TbRu2CP (Cmcm) by DFT (PBEsol) => V/N 14.3 Å3/atom
Ga7As6Sb (R3m, No. 160), +1% biaxial strain parallel to (0001) by HSE06 hybrid DFT => calculated minimum vertical band gap 0.420 eV
LaPt2Pb2 (P4/nmm, No. 129) by r2SCAN meta-GGA => D_calc 12.73 g cm⁻³, avg. NN distance rNN 2.851 Å, unit-cell parameter a 4.776 Å, unit-cell edge length c 10.79 Å, average distance from the Pb site to its first coordination shell 2.743 Å
HfZrV2Se8 (P2/m, No. 10), external pressure of 1 GPa by r²SCAN+D3(BJ) => DOS within ~0.4 eV of EF 0.385 states/eV per atom, spin polarization P close to the Fermi level 66.22 %, maximum spin magnetic moment on a single atom 1.458 Bohr magnetons
Pd10CdGaAs2 (Pmmm, No. 47), -0.5% biaxial strain parallel to (100) by DFT (PBEsol) => V/N 15.4 Å3/atom
iron(III) oxyfluoride (P4_12_12, No. 92) by HSE03 (remark: not the ground state) => magnetic moment per atom 1.67 Bohr magnetons per atom
CaSnSb2O8 (C2/m), on the lattice of CaSnAs2O8 by HSEsol => calculated minimum vertical band gap 3.006 eV
Zr2Se5S (Pm) by GFN1-xTB (tight binding) (remark: doubtful: the gap is so narrow that the bands may be inverted) => hole conductivity effective mass (directional harmonic mean) 1.147 m0
Fe5Pt4Ni (P4/mmm) by HSE06 hybrid DFT => magnetic moment per atom 1.92 Bohr magnetons per atom
Au2ZnSiS3Te (Cm) by HSE06 hybrid DFT => calculated minimum vertical band gap 1.200 eV
TaZn7 (Fm-3m, No. 225) by WC => DOS within ~0.2 eV of EF 0.286 states/eV per atom
C18H8O4 (P2_1/c, No. 14) by SevenNet-0+D3(BJ) (machine-learned potential) => formation energy per atom -0.10 eV/atom